DFT results

At the r2SCAN molecular dynamics level, one impact of a neutral 25 eV Ar atom on β-Si3N4 (0001) face with 6.0 NH2/nm² plus 6.0 NH/nm², after 6.0/nm² of the NH2 were swapped for F (incident along the normal, on a line that passes 0.14 Å from H 0.7 Å above the top and 0.53 Å from N 0.2 Å below the top, slab at 0 K, depths below the host's highest atom, negative above it) (remark: the total energy wasn't well conserved; one trajectory, not a mean) shows a kinetic energy (KE) of the bombarding particle after 43.9 fs of 2.10 eV, a kinetic energy (KE) of the bombarding particle after 73.1 fs of 0.78 eV, a kinetic energy (KE) of the bombarding particle after 114.6 fs of 2.96 eV, a kinetic energy (KE) of the bombarding particle after 144.5 fs of 3.99 eV, a kinetic energy (KE) of the bombarding particle after 158.2 fs of 4.11 eV and a kinetic energy (KE) of the bombarding particle after 185.9 fs of 4.12 eV. According to r2SCAN molecular dynamics, one impact of a neutral 25 eV Ar atom on Si(100)-(2×1), with one Br on each dimer atom (incident along the normal, aimed at a point 0.1 Å from the middle of the widest gap between the top atoms, on a line that passes 1.90 Å from Si 1.2 Å below the top and 0.15 Å from Si 2.5 Å below the top, slab at 0 K, depths below the host's highest atom, negative above it) (remark: one trajectory, not a mean) has a kinetic energy (KE) of the bombarding particle after 568 fs of 0.02 eV. At the r2SCAN molecular dynamics level, one impact of a neutral 50 eV Ar atom on uncovered (-111) face of HfO2 in the monoclinic phase (incident at 55° from the normal, on a line that passes 1.49 Å from O 0.6 Å below the top and 0.70 Å from Hf 0.9 Å below the top, slab at 0 K, depths below the host's highest atom, negative above it) (remark: one trajectory, not a mean) shows a kinetic energy (KE) of the bombarding particle after 0.8 fs of 50.02 eV, a kinetic energy (KE) of the bombarding particle after 5 fs of 50.03 eV, a kinetic energy (KE) of the bombarding particle after 9.2 fs of 50.03 eV, a kinetic energy (KE) of the bombarding particle after 13.4 fs of 50.01 eV, a kinetic energy (KE) of the bombarding particle after 17.6 fs of 49.99 eV and a kinetic energy (KE) of the bombarding particle after 21.7 fs of 49.97 eV. According to r2SCAN molecular dynamics, one impact of a neutral 15 eV Ar atom on clean W(110) dosed with 14.2 O atoms per nm² (incident along the normal, aimed at a point 0.1 Å from the highest atom, which is O, on a line that passes 0.11 Å from O 1.2 Å above the top and 1.60 Å from W at the top, slab at 0 K, depths below the host's highest atom, negative above it) (remark: one trajectory, not a mean) has a kinetic energy (KE) of the bombarding particle after 1.3 fs of 15.01 eV, a kinetic energy (KE) of the bombarding particle after 8.9 fs of 14.87 eV, a kinetic energy (KE) of the bombarding particle after 16.6 fs of 13.45 eV, a kinetic energy (KE) of the bombarding particle after 26.3 fs of 5.80 eV, a kinetic energy (KE) of the bombarding particle after 28.1 fs of 4.24 eV and a kinetic energy (KE) of the bombarding particle after 67.9 fs of 0.15 eV.